Calculated properties

[PBE] SnHfO4 (space group Pmn21, orthorhombic), at 20 GPa: mean electron mass = 0.42 electron masses
[r2SCAN] Hf2BiNaO6 (space group R3, rhombohedral), in the NaBiTi2O6 lattice: mean distance to the nearest neighbour = 2.039 Å, mean distance from the Hf site to its first shell of neighbours = 2.013 Å
[PBEsol] AgInSe2 (space group P3m1): lattice constant a = 4.287 Å, lattice constant c = 6.924 Å, density = 5.734 g/cm³, mean distance to the nearest neighbour = 2.578 Å [experimental value: AgInSe2 (chalcopyrite, I-42d): density 5.81 g/cm³ (X-ray)]
[r2SCAN] Sn2GeP4 (space group P21/m): density = 3.753 g/cm³, mean distance to the nearest neighbour = 2.421 Å, lattice constant a = 10.42 Å, lattice constant b = 4.023 Å, lattice constant c = 10.48 Å, β of the conventional cell = 119.1 °